First-principles data

At the SevenNet-0 (machine-learned potential) level, Ca1 O5 Pb2 [P-1] shows a Hill shear modulus of 33.24 GPa, a Young's modulus (Voigt–Reuss–Hill average) of 89.14 GPa, a Poisson's ratio (Voigt–Reuss–Hill average) of 0.341, an aggregate compressional wave velocity V_P of 4.361 km/s, an isotropic aggregate V_S of 2.143 km/s and a Debye temperature from elastic constants of 288.4 K. According to DFT (PBEsol), Ag8 Pb1 [I4/mmm] has a V/N of 17.8 Å3/atom. According to DFT (PBEsol), TiCr2AlC2 [P63/mmc] (+2% uniaxial strain along [0001], other dimensions held) has a D(E) averaged from about 0.4 eV below to about 0.4 eV above E_F of 0.664 states/eV per atom, a spin polarization near E_F of 16.52 %, a maximum spin magnetic moment on a single atom of 0.697 μ_B, a strain energy E_s of 4.795 meV atom⁻¹ and a uniaxial stress (tension positive) of 7.149 GPa. At the HSE06 hybrid DFT level, Nb2Co2SiGe [P-4m2] shows a computed electronic band gap of 1.67 eV.